Relaxed structures from a DFT study of N on Si's site at the Si core of the Frank partial of vacancy type in SiC (P63mc)

They can include metastable forms and reference structures, such as a clean host or a free molecule. Learned potentials proposed many of the starting structures, and made any amorphous part.

The defect in the perfect supercell (C384NSi383, net moment 1 μB), relaxed in r2SCAN:
768
Lattice="15.992 -20.1532 0 15.992 20.1532 0 0 0 12.3107" pbc="T T T"
Si 17.745 -17.711 0.003
C 17.742 -15.792 0.003
Si 15.987 -15.133 0.011
C 10.661 -13.229 0.005
C 15.99 -13.242 0.006
C 21.321 -13.232 0.001
Si 14.215 -12.605 0.006
Si 19.543 -12.606 0.002
C 8.885 -10.702 0.001
C 14.215 -10.709 0.003
C 19.545 -10.71 0.002
Si 10.662 -10.081 0.001
Si 15.992 -10.084 0.003
Si 21.322 -10.082 0.001
C 10.662 -8.191 0
C 15.993 -8.194 0.002
C 21.323 -8.192 0.001
Si 12.439 -7.561 0.001
Si 17.769 -7.562 0.002
Si 23.1 -7.559 0.001
C 12.439 -5.665 0
C 17.77 -5.667 0.002
C 23.101 -5.664 0.002
Si 15.993 -5.042 0.001
Si 21.324 -5.041 0.002
Si 26.658 -5.035 0.001
C 15.993 -3.153 0
C 21.325 -3.152 0.003
C 26.661 -3.146 0.004
Si 14.216 -2.521 -0.001
Si 19.548 -2.521 0.002
Si 24.883 -2.518 0.004
C 19.548 -0.626 0.002
C 24.888 -0.623 0.005
Si 15.993 -0.002 0
Si 21.326 -0.002 0.003
Si 26.668 0.003 0.01
C 15.992 1.887 0
C 21.323 1.887 0.004
C 26.654 1.889 0.01
Si 12.437 2.518 -0.001
Si 17.769 2.518 0.001
Si 23.1 2.519 0.005
Si 28.428 2.519 0.015
C 12.437 4.414 -0.001
C 17.768 4.413 0.001
C 23.099 4.413 0.005
C 28.427 4.409 0.011
Si 5.327 5.032 -0.001
Si 10.66 5.037 -0.001
Si 15.991 5.038 0
Si 21.322 5.037 0.003
Si 26.652 5.036 0.007
C 10.661 6.927 -0.001
C 15.992 6.927 -0.001
C 21.322 6.926 0.001
Si 8.884 7.557 0
Si 14.215 7.559 -0.001
Si 19.545 7.558 0
Si 24.876 7.557 0.003
C 8.886 9.453 0
Si 10.663 10.078 0
Si 21.322 10.077 -0.001
C 10.664 11.968 0
Si 14.276 17.683 0.005
C 15.945 -18.463 0.08
C 30.385 -0.511 0.082
N 31.832 0.114 0.259
C 0.728 -0.511 1.419
C 15.101 -15.754 1.546
Si 13.323 -15.121 1.548
Si 18.646 -15.139 1.537
C 13.326 -13.233 1.545
C 18.652 -13.244 1.537
Si 11.549 -12.598 1.544
Si 16.878 -12.606 1.543
C 11.55 -10.704 1.541
C 16.88 -10.709 1.542
C 22.211 -10.704 1.54
Si 7.996 -10.077 1.539
Si 13.327 -10.081 1.541
Si 18.657 -10.084 1.54
C 7.996 -8.188 1.537
C 13.327 -8.192 1.54
C 18.658 -8.194 1.54
C 23.99 -8.189 1.54
Si 9.773 -7.559 1.538
Si 15.104 -7.561 1.54
Si 20.435 -7.561 1.54
Si 25.767 -7.555 1.539
C 9.772 -5.664 1.537
C 15.104 -5.666 1.54
C 20.436 -5.665 1.541
C 25.768 -5.66 1.539
Si 7.994 -5.039 1.534
Si 13.327 -5.041 1.538
Si 18.659 -5.042 1.54
Si 23.991 -5.039 1.54
C 7.993 -3.15 1.533
C 13.327 -3.152 1.538
C 18.659 -3.153 1.54
C 2.641 -3.118 1.52
C 23.992 -3.15 1.541
C 29.337 -3.121 1.527
Si 6.214 -2.519 1.529
Si 11.55 -2.521 1.536
Si 16.882 -2.521 1.539
Si 22.215 -2.52 1.541
Si 27.553 -2.513 1.538
C 6.212 -0.625 1.527
C 11.55 -0.626 1.536
C 16.882 -0.626 1.539
C 22.216 -0.625 1.542
C 27.558 -0.619 1.542
Si 2.609 0.015 1.477
Si 7.991 -0.002 1.532
Si 13.327 -0.002 1.537
Si 18.659 -0.002 1.54
Si 23.993 -0.001 1.543
C 2.659 1.887 1.54
C 7.993 1.886 1.535
C 13.326 1.887 1.538
C 18.658 1.887 1.54
C 23.988 1.888 1.545
Si 4.438 2.515 1.533
Si 9.771 2.518 1.536
Si 15.103 2.518 1.539
Si 20.434 2.518 1.542
Si 25.763 2.52 1.548
C 4.436 4.408 1.537
C 9.771 4.413 1.537
C 15.103 4.414 1.539
C 20.434 4.413 1.542
C 25.764 4.414 1.547
Si 7.994 5.036 1.537
Si 13.326 5.038 1.538
Si 18.657 5.038 1.54
Si 23.987 5.038 1.544
C 7.995 6.925 1.539
C 13.326 6.927 1.538
C 18.657 6.927 1.539
C 23.987 6.926 1.542
Si 6.218 7.554 1.539
Si 11.55 7.559 1.538
Si 16.88 7.559 1.538
Si 22.21 7.558 1.54
C 11.551 9.454 1.538
C 16.88 9.454 1.536
C 22.211 9.452 1.538
Si 7.997 10.075 1.539
Si 13.328 10.08 1.537
Si 18.657 10.078 1.536
C 13.329 11.97 1.536
C 18.656 11.967 1.534
Si 15.105 12.603 1.533
Si 20.43 12.602 1.534
C 15.108 14.501 1.527
C 20.426 14.502 1.531
Si 13.335 15.133 1.53
Si 18.645 15.132 1.527
Si 16.845 17.683 1.484
Si 15.084 -17.649 1.574
Si 29.329 0.026 1.575
C 29.301 1.901 1.567
C 3.502 -0.621 3.036
C 15.979 -18.252 3.105
Si 17.76 -17.636 3.083
C 17.764 -15.745 3.083
Si 15.989 -15.122 3.086
C 10.659 -13.226 3.083
C 15.989 -13.233 3.083
C 21.321 -13.231 3.077
Si 14.214 -12.599 3.084
Si 19.543 -12.605 3.077
C 8.884 -10.701 3.078
C 14.215 -10.705 3.081
C 19.545 -10.709 3.078
Si 10.661 -10.078 3.079
Si 15.992 -10.082 3.08
Si 21.322 -10.081 3.078
C 10.662 -8.19 3.077
C 15.993 -8.193 3.079
C 21.323 -8.192 3.079
Si 7.106 -7.556 3.075
Si 12.439 -7.56 3.078
Si 17.77 -7.562 3.079
Si 23.101 -7.559 3.079
C 7.104 -5.66 3.073
C 12.438 -5.665 3.077
C 17.77 -5.666 3.079
C 23.102 -5.663 3.079
Si 5.325 -5.034 3.07
Si 10.661 -5.04 3.075
Si 15.993 -5.042 3.079
Si 21.325 -5.041 3.079
Si 26.658 -5.035 3.076
C 10.66 -3.151 3.074
C 15.993 -3.153 3.078
C 21.326 -3.152 3.08
C 5.319 -3.145 3.066
C 26.661 -3.145 3.077
Si 3.537 -2.513 3.059
Si 8.882 -2.52 3.071
Si 14.216 -2.521 3.077
Si 19.548 -2.521 3.079
Si 24.882 -2.518 3.08
C 8.882 -0.625 3.07
C 14.216 -0.626 3.076
C 19.548 -0.626 3.079
C 24.882 -0.624 3.081
C 30.191 -0.611 3.107
Si 5.305 -0.002 3.054
Si 10.659 -0.002 3.074
Si 15.993 -0.002 3.078
Si 21.326 -0.002 3.081
Si 26.658 0.002 3.086
Si 31.95 0.025 3.079
C 5.322 1.886 3.071
C 10.66 1.887 3.075
C 15.992 1.887 3.078
C 21.323 1.887 3.081
C 26.648 1.89 3.09
Si 7.102 2.516 3.073
Si 12.437 2.518 3.076
Si 17.769 2.518 3.079
Si 23.099 2.519 3.084
Si 28.418 2.528 3.1
C 7.104 4.411 3.075
C 12.437 4.414 3.077
C 17.768 4.413 3.079
C 23.099 4.413 3.083
C 28.425 4.419 3.09
Si 5.326 5.034 3.076
Si 10.66 5.037 3.076
Si 15.991 5.038 3.078
Si 21.322 5.037 3.081
Si 26.649 5.04 3.086
C 10.661 6.927 3.077
C 15.992 6.927 3.077
C 21.322 6.926 3.079
Si 8.884 7.557 3.077
Si 14.215 7.559 3.076
Si 19.545 7.558 3.077
Si 24.875 7.558 3.081
C 8.885 9.453 3.078
C 14.215 9.455 3.076
C 19.545 9.453 3.075
Si 10.662 10.078 3.077
Si 15.992 10.08 3.074
Si 21.322 10.078 3.075
C 10.664 11.968 3.077
C 15.992 11.97 3.072
C 21.321 11.968 3.073
Si 12.441 12.603 3.073
Si 17.768 12.602 3.071
C 12.444 14.502 3.07
C 17.767 14.5 3.068
Si 15.994 15.132 3.062
C 15.992 17.031 3.05
Si 14.213 17.649 3.082
Si 15.094 -17.626 4.638
C 15.098 -15.735 4.628
Si 13.323 -15.112 4.628
Si 18.655 -15.12 4.62
C 13.324 -13.226 4.623
C 18.655 -13.232 4.619
Si 11.548 -12.595 4.622
Si 16.879 -12.601 4.622
C 11.549 -10.702 4.619
C 16.88 -10.706 4.62
C 22.211 -10.703 4.617
Si 7.995 -10.077 4.616
Si 13.327 -10.08 4.619
Si 18.657 -10.083 4.618
C 7.995 -8.188 4.614
C 13.327 -8.191 4.618
C 18.659 -8.193 4.618
C 23.99 -8.188 4.617
Si 9.772 -7.558 4.615
Si 15.105 -7.561 4.618
Si 20.435 -7.561 4.618
Si 25.767 -7.555 4.616
C 9.772 -5.663 4.614
C 15.105 -5.666 4.617
C 20.436 -5.665 4.619
C 25.769 -5.66 4.616
Si 7.994 -5.039 4.612
Si 13.327 -5.041 4.616
Si 18.659 -5.042 4.618
Si 23.991 -5.039 4.618
C 13.327 -3.152 4.615
C 18.66 -3.152 4.618
C 2.661 -3.147 4.603
C 7.992 -3.15 4.609
C 23.993 -3.15 4.619
C 29.319 -3.145 4.616
Si 6.212 -2.519 4.605
Si 11.55 -2.521 4.613
Si 16.882 -2.522 4.617
Si 22.215 -2.52 4.619
Si 27.543 -2.516 4.621
C 0.882 -0.621 4.587
C 6.203 -0.624 4.596
C 11.55 -0.626 4.612
C 16.883 -0.626 4.617
C 22.215 -0.626 4.62
C 27.537 -0.622 4.628
Si 2.655 0.001 4.598
Si 7.987 -0.002 4.605
Si 13.327 -0.002 4.614
Si 18.66 -0.002 4.619
Si 23.991 -0.001 4.623
Si 29.308 0.006 4.638
C 2.661 1.887 4.615
C 7.992 1.886 4.612
C 13.326 1.887 4.615
C 18.658 1.887 4.619
C 23.987 1.887 4.624
C 29.311 1.894 4.634
Si 4.438 2.517 4.613
Si 9.77 2.518 4.613
Si 15.103 2.518 4.616
Si 20.435 2.518 4.62
Si 25.761 2.519 4.628
C 4.44 4.411 4.616
C 9.771 4.413 4.615
C 15.103 4.414 4.616
C 20.434 4.413 4.619
C 25.763 4.414 4.625
Si 7.994 5.036 4.615
Si 13.326 5.038 4.615
Si 18.657 5.037 4.618
Si 23.986 5.038 4.622
C 7.995 6.925 4.616
C 13.326 6.927 4.615
C 18.657 6.927 4.616
C 23.987 6.926 4.619
Si 6.217 7.555 4.617
Si 11.549 7.559 4.616
Si 16.88 7.559 4.615
Si 22.21 7.558 4.617
C 11.55 9.454 4.616
C 16.88 9.454 4.613
C 22.21 9.453 4.615
Si 7.996 10.075 4.617
Si 13.327 10.08 4.614
Si 18.657 10.078 4.613
C 13.328 11.97 4.613
C 18.657 11.968 4.61
Si 15.105 12.602 4.609
Si 20.433 12.598 4.612
C 15.106 14.5 4.603
C 20.433 14.493 4.61
Si 13.329 15.12 4.613
Si 18.656 15.118 4.608
Si 16.878 17.64 4.598
Si 5.33 -5.039 6.149
C 5.33 -3.151 6.145
Si 3.553 -2.52 6.142
Si 8.883 -2.52 6.148
C 3.553 -0.626 6.132
C 8.882 -0.625 6.144
Si -0.002 0 6.138
Si 5.328 -0.003 6.142
Si 10.659 -0.002 6.149
C 15.992 11.967 6.149
Si 17.769 12.598 6.15
C 17.769 14.492 6.146
Si 15.993 15.117 6.145
C 15.993 17.005 6.138
C 15.989 -18.265 6.163
Si 17.766 -17.637 6.157
C 17.766 -15.743 6.158
Si 15.99 -15.118 6.166
C 10.66 -13.227 6.16
C 15.99 -13.23 6.162
C 21.321 -13.23 6.156
Si 14.214 -12.598 6.162
Si 19.544 -12.601 6.158
C 8.884 -10.702 6.155
C 14.215 -10.704 6.159
C 19.545 -10.706 6.158
Si 10.661 -10.078 6.157
Si 15.992 -10.083 6.159
Si 21.323 -10.08 6.157
C 10.661 -8.19 6.155
C 15.993 -8.193 6.158
C 21.324 -8.191 6.157
Si 7.107 -7.558 6.153
Si 12.439 -7.56 6.156
Si 17.77 -7.562 6.157
Si 23.101 -7.558 6.157
C 7.107 -5.663 6.151
C 12.439 -5.665 6.155
C 17.77 -5.667 6.157
C 23.103 -5.663 6.158
Si 10.661 -5.04 6.153
Si 15.993 -5.042 6.156
Si 21.325 -5.041 6.158
Si 26.657 -5.037 6.157
C 10.661 -3.152 6.151
C 15.993 -3.153 6.156
C 21.327 -3.151 6.159
C 26.657 -3.148 6.16
Si 14.216 -2.521 6.154
Si 19.549 -2.521 6.158
Si 24.88 -2.519 6.16
C 14.216 -0.626 6.154
C 19.55 -0.626 6.158
C 24.878 -0.624 6.164
C 30.206 -0.622 6.163
Si 15.993 -0.002 6.155
Si 21.328 -0.002 6.16
Si 26.653 0 6.168
C 5.329 1.886 6.15
C 10.66 1.887 6.152
C 15.992 1.887 6.155
C 21.323 1.887 6.16
C 26.651 1.889 6.167
Si 7.105 2.517 6.152
Si 12.437 2.518 6.154
Si 17.769 2.518 6.157
Si 23.1 2.518 6.163
Si 28.426 2.522 6.171
C 7.106 4.412 6.154
C 12.437 4.414 6.154
C 17.768 4.413 6.156
C 23.099 4.413 6.161
C 28.428 4.415 6.167
Si 5.329 5.034 6.155
Si 10.66 5.037 6.154
Si 15.991 5.038 6.155
Si 21.322 5.037 6.159
Si 26.651 5.038 6.164
C 10.661 6.927 6.154
C 15.991 6.927 6.154
C 21.322 6.926 6.156
Si 8.883 7.557 6.155
Si 14.214 7.559 6.154
Si 19.545 7.558 6.155
Si 24.875 7.557 6.158
C 8.885 9.452 6.155
C 14.215 9.455 6.154
C 19.545 9.453 6.152
Si 10.662 10.078 6.155
Si 15.992 10.078 6.152
Si 21.322 10.076 6.153
C 10.662 11.967 6.155
C 21.323 11.965 6.151
Si 12.44 12.599 6.154
C 12.441 14.494 6.153
Si 14.218 17.637 6.155
Si 15.103 -17.641 7.707
C 15.102 -15.746 7.705
Si 13.327 -15.118 7.704
Si 18.656 -15.123 7.697
C 13.326 -13.23 7.7
C 18.656 -13.234 7.698
Si 11.55 -12.598 7.699
Si 16.878 -12.606 7.702
C 11.55 -10.703 7.696
C 16.879 -10.709 7.699
C 22.211 -10.704 7.696
Si 7.996 -10.078 7.694
Si 13.327 -10.081 7.698
Si 18.657 -10.084 7.698
C 7.997 -8.19 7.692
C 13.327 -8.192 7.696
C 18.658 -8.194 7.697
C 23.99 -8.188 7.695
Si 9.773 -7.559 7.694
Si 15.104 -7.562 7.696
Si 20.435 -7.561 7.696
Si 25.767 -7.555 7.695
C 9.774 -5.665 7.692
C 15.104 -5.666 7.695
C 20.436 -5.666 7.696
C 25.77 -5.66 7.697
Si 7.997 -5.04 7.69
Si 13.327 -5.042 7.694
Si 18.659 -5.042 7.696
Si 23.992 -5.038 7.698
C 2.668 -3.152 7.681
C 7.998 -3.152 7.687
C 13.327 -3.152 7.693
C 18.659 -3.153 7.696
C 23.994 -3.149 7.701
C 29.323 -3.147 7.695
Si 6.221 -2.521 7.684
Si 11.549 -2.521 7.691
Si 16.882 -2.521 7.695
Si 22.216 -2.52 7.699
Si 27.548 -2.517 7.699
C 0.892 -0.628 7.653
C 6.226 -0.626 7.677
C 11.548 -0.626 7.689
C 16.882 -0.626 7.695
C 22.218 -0.625 7.701
C 27.549 -0.623 7.705
Si 2.669 -0.009 7.678
Si 7.998 -0.002 7.684
Si 13.326 -0.002 7.692
Si 18.659 -0.002 7.696
Si 23.997 -0.001 7.706
Si 29.325 -0.001 7.706
C 2.665 1.882 7.691
C 7.995 1.887 7.69
C 13.326 1.887 7.693
C 18.658 1.887 7.696
C 23.99 1.887 7.703
C 29.318 1.887 7.705
Si 4.441 2.515 7.691
Si 9.772 2.518 7.691
Si 15.103 2.518 7.694
Si 20.434 2.518 7.698
Si 25.766 2.517 7.706
C 4.441 4.41 7.693
C 9.772 4.413 7.693
C 15.103 4.414 7.694
C 20.434 4.413 7.697
C 25.765 4.412 7.703
Si 7.994 5.036 7.693
Si 13.326 5.038 7.693
Si 18.657 5.037 7.695
Si 23.988 5.037 7.7
C 7.995 6.925 7.694
C 13.326 6.927 7.693
C 18.657 6.926 7.694
C 23.988 6.925 7.697
Si 6.218 7.554 7.695
Si 11.549 7.558 7.693
Si 16.88 7.558 7.693
Si 22.211 7.557 7.695
C 11.55 9.453 7.694
C 16.88 9.453 7.691
C 22.211 9.451 7.693
Si 7.996 10.075 7.695
Si 13.326 10.079 7.693
Si 18.657 10.076 7.691
C 13.326 11.968 7.693
C 18.658 11.964 7.689
Si 15.104 12.596 7.687
Si 20.435 12.595 7.69
C 15.105 14.488 7.682
C 20.436 14.489 7.687
Si 13.332 15.118 7.692
Si 18.659 15.114 7.686
Si 16.883 17.633 7.678
C 15.995 -18.282 9.238
Si 17.768 -17.649 9.233
C 17.769 -15.754 9.233
Si 15.993 -15.14 9.248
C 10.662 -13.23 9.238
C 15.989 -13.245 9.244
C 21.321 -13.232 9.235
Si 14.216 -12.605 9.24
Si 19.543 -12.607 9.239
C 8.885 -10.703 9.234
C 14.216 -10.709 9.237
C 19.545 -10.71 9.237
Si 10.662 -10.081 9.235
Si 15.992 -10.084 9.237
Si 21.322 -10.082 9.235
C 10.662 -8.192 9.233
C 15.993 -8.194 9.235
C 21.323 -8.192 9.235
Si 7.108 -7.559 9.23
Si 12.439 -7.561 9.234
Si 17.77 -7.562 9.235
Si 23.101 -7.559 9.234
C 7.11 -5.665 9.228
C 12.439 -5.666 9.233
C 17.77 -5.667 9.235
C 23.102 -5.664 9.235
Si 5.334 -5.041 9.226
Si 10.662 -5.041 9.231
Si 15.993 -5.042 9.234
Si 21.325 -5.041 9.235
Si 26.66 -5.034 9.237
C 5.336 -3.154 9.221
C 10.662 -3.152 9.23
C 15.993 -3.153 9.233
C 21.326 -3.152 9.236
C 26.665 -3.144 9.243
Si 3.56 -2.521 9.219
Si 8.885 -2.521 9.227
Si 14.216 -2.521 9.232
Si 19.548 -2.521 9.235
Si 24.886 -2.518 9.241
C 3.581 -0.629 9.203
C 8.884 -0.626 9.226
C 14.215 -0.626 9.231
C 19.549 -0.626 9.235
C 24.897 -0.624 9.248
C 30.224 -0.623 9.236
Si 0.021 -0.016 9.214
Si 5.341 -0.003 9.216
Si 10.661 -0.002 9.229
Si 15.992 -0.002 9.233
Si 21.326 -0.002 9.238
C 5.331 1.886 9.229
C 10.661 1.887 9.23
C 15.992 1.887 9.233
C 21.323 1.887 9.237
C 26.659 1.887 9.246
Si 7.106 2.518 9.23
Si 12.437 2.518 9.232
Si 17.769 2.518 9.234
Si 23.1 2.518 9.24
Si 28.433 2.517 9.243
C 7.106 4.412 9.232
C 12.438 4.414 9.232
C 17.768 4.413 9.234
C 23.099 4.413 9.238
C 28.433 4.41 9.243
Si 5.327 5.032 9.234
Si 10.66 5.037 9.232
Si 15.991 5.038 9.233
Si 21.322 5.037 9.236
Si 26.655 5.036 9.241
C 10.661 6.926 9.232
C 15.991 6.927 9.232
C 21.322 6.926 9.234
Si 8.884 7.557 9.233
Si 14.214 7.558 9.232
Si 19.545 7.557 9.233
Si 24.877 7.556 9.236
C 8.885 9.453 9.233
C 14.215 9.454 9.232
C 19.546 9.452 9.231
Si 10.662 10.078 9.233
Si 15.992 10.077 9.23
Si 21.323 10.075 9.231
C 10.664 11.969 9.233
C 15.992 11.966 9.228
C 21.324 11.963 9.229
Si 12.442 12.603 9.234
Si 17.77 12.595 9.227
C 12.446 14.503 9.237
C 17.771 14.487 9.224
Si 15.994 15.111 9.219
C 15.993 16.988 9.211
Si 14.229 17.638 9.231
Si 26.681 0 9.254
C 0.985 -0.695 10.602
Si 2.67 -0.017 10.739
Si 16.9 17.637 10.733
Si 15.111 -17.711 10.797
C 15.114 -15.792 10.799
Si 13.333 -15.137 10.785
Si 18.647 -15.141 10.777
C 13.332 -13.243 10.778
C 18.652 -13.246 10.779
Si 11.553 -12.604 10.777
Si 16.879 -12.608 10.778
C 11.552 -10.707 10.774
C 16.88 -10.711 10.776
C 22.212 -10.704 10.773
Si 7.996 -10.078 10.772
Si 13.328 -10.083 10.775
Si 18.657 -10.084 10.775
C 7.996 -8.19 10.771
C 13.327 -8.193 10.773
C 18.658 -8.194 10.774
C 23.99 -8.189 10.773
Si 9.773 -7.559 10.771
Si 15.104 -7.562 10.774
Si 20.435 -7.561 10.774
Si 25.767 -7.555 10.772
C 9.773 -5.665 10.77
C 15.104 -5.666 10.773
C 20.436 -5.666 10.774
C 25.768 -5.66 10.774
Si 7.996 -5.04 10.768
Si 13.327 -5.042 10.772
Si 18.659 -5.042 10.773
Si 23.991 -5.039 10.774
C 2.679 -3.166 10.757
C 7.997 -3.152 10.766
C 13.327 -3.152 10.771
C 18.659 -3.153 10.774
C 23.993 -3.15 10.776
C 29.342 -3.118 10.787
Si 6.219 -2.52 10.762
Si 11.55 -2.521 10.769
Si 16.882 -2.521 10.772
Si 22.215 -2.52 10.775
Si 27.561 -2.512 10.783
C 6.22 -0.626 10.762
C 11.549 -0.626 10.769
C 16.881 -0.626 10.772
C 22.217 -0.625 10.776
C 27.598 -0.62 10.806
Si 7.995 -0.003 10.766
Si 13.326 -0.002 10.77
Si 18.659 -0.002 10.773
Si 23.995 -0.001 10.779
Si 29.395 0.016 10.797
C 2.662 1.871 10.768
C 7.995 1.887 10.768
C 13.326 1.887 10.771
C 18.657 1.887 10.774
C 23.99 1.888 10.779
C 29.317 1.888 10.784
Si 4.437 2.511 10.77
Si 9.772 2.518 10.77
Si 15.103 2.518 10.772
Si 20.434 2.518 10.775
Si 25.766 2.519 10.781
C 4.437 4.405 10.773
C 9.772 4.413 10.771
C 15.103 4.414 10.772
C 20.434 4.413 10.775
C 25.765 4.413 10.779
Si 7.995 5.036 10.771
Si 13.326 5.038 10.771
Si 18.657 5.037 10.773
Si 23.987 5.037 10.777
C 7.996 6.925 10.772
C 13.326 6.927 10.771
C 18.657 6.926 10.772
C 23.988 6.926 10.775
Si 6.218 7.554 10.773
Si 11.55 7.558 10.771
Si 16.88 7.558 10.771
Si 22.211 7.557 10.773
C 11.55 9.454 10.771
C 16.88 9.453 10.769
C 22.211 9.452 10.771
Si 7.997 10.075 10.773
Si 13.327 10.079 10.771
Si 18.657 10.077 10.769
C 13.328 11.968 10.771
C 18.658 11.965 10.767
Si 15.105 12.599 10.767
Si 20.436 12.594 10.767
C 15.108 14.493 10.763
C 20.439 14.485 10.764
Si 13.339 15.132 10.777
Si 18.665 15.11 10.761
Si 7.107 -7.557 12.308
C 7.106 -5.662 12.307
Si 5.329 -5.037 12.303
Si 10.661 -5.04 12.309
C 10.661 -3.152 12.308
C 5.328 -3.149 12.301
Si 3.549 -2.516 12.292
Si 8.883 -2.52 12.305
C 3.546 -0.624 12.289
C 8.883 -0.626 12.306
C 14.216 -0.626 12.309
Si 5.324 -0.003 12.299
Si 10.66 -0.002 12.307
C 5.327 1.885 12.307
C 10.66 1.887 12.309
Si 7.105 2.517 12.307
C 7.105 4.412 12.309
C 14.215 9.454 12.309
C 19.545 9.453 12.309
Si 15.992 10.079 12.308
C 15.993 11.968 12.306
C 21.322 11.966 12.309
Si 12.441 12.603 12.309
Si 17.77 12.598 12.305
C 12.444 14.501 12.309
C 17.771 14.493 12.3
Si 15.998 15.119 12.296
C 16.009 17.008 12.277
